DFT results

wurtzite AlN, complex of an Y substitutional on Al and a C substitutional on N (Y_{Al}–C_{N}), charge 0, spin 1/2, about C3v symmetry, nucleus: Al with 4 N at 1.90 to 1.92 Å, 2.73 Å from the atom with the most spin
functional: r2SCAN on HSE06 geometries
quadrupole coupling eQVzz/h of ²⁷Al: 2.93 MHz
net spin on the atom (in its Voronoi cell): 0.004 electrons